{"formula": "monoclinic ZrO2", "sg": "P21/c", "case": "Mg on Zr's site next to Y on Zr's site, charge 0, spin 1/2, about C1 symmetry, nucleus: Zr with 7 O at 2.11 to 2.28 Å, 3.12 Å from the atom with the most spin", "xc": "HSE06 hybrid DFT", "quadrupole coupling eQVzz/h of ⁹¹Zr [MHz]": -41.8, "field-gradient asymmetry η": 0.16, "net spin on the atom (in its Voronoi cell) [electrons]": -0.005, "net s spin on the atom (in its PAW sphere) [electrons]": -0.001, "net d spin on the atom (in its PAW sphere) [electrons]": -0.004}
{"formula": "ordered Hf0.5Zr0.5O2", "sg": "Pc", "case": "complex formed by a C atom occupying an O lattice site and a Mg atom occupying a Hf lattice site, polar orthorhombic phase, Hf and Zr in alternate (001) planes, charge +1, spin 1/2, on the O site with 2 Hf and 1 Zr at a mean 2.11 Å, about C1 symmetry, nucleus: Zr with 7 O at 2.10 to 2.30 Å, 2.98 Å from the atom with the most spin", "xc": "HSE06 hybrid DFT", "remark": "this charge is never the stable one", "quadrupole coupling eQVzz/h of ⁹¹Zr [MHz]": 24.9, "field-gradient asymmetry η": 0.78, "net spin on the atom (in its Voronoi cell) [electrons]": 0.013, "net s spin on the atom (in its PAW sphere) [electrons]": 0.004, "net p spin on the atom (in its PAW sphere) [electrons]": 0.001, "net d spin on the atom (in its PAW sphere) [electrons]": 0.009}